Computed values

(101) surface of α-cristobalite SiO2 with a single-silanol density of 4.9 nm⁻², etch step (*CH2)Si(CH3)3 + HCl(g) → *CH3 + SiCl(CH3)3(g) (HCl breaking the last Si-C back bond), lateral cell size: 1.63 nm²
functional: HSE06-D3(BJ)//r²SCAN+rVV10 with a CCSD(T) cluster correction
remark: r2SCAN+rVV10 missed its lab check on barriers
Ea (from the adsorbed state): 1.21 eV
E(TS) − E(separated reactants): 0.89 eV
transition-state energy relative to the adsorbed products: 2.31 eV
max(E_later − E_earlier) over all pairs of states on the reaction pathway, desorption included: 1.21 eV